## tetragonal Pt2FeAl in I4/mmm
DFT (r2SCAN) results
volume: 14 A^3/atom

## tetragonal KNaMgSnSe4 in P-42c
r2SCAN+rVV10 results
volume: 26 A^3/atom

## orthorhombic AgBi in Pmma, NSP calculation
r2SCAN+rVV10 results
volume: 24 A^3/atom

## cubic La3In5O12 in Ia-3d
DFT (r2SCAN) results
volume: 15 A^3/atom